Calculated properties

The (102) facet of monoclinic SnI<sub>2</sub>Br<sub>2</sub> (C2/c) was studied in r²SCAN+rVV10, where its surface energy equals 0.11 J/m2.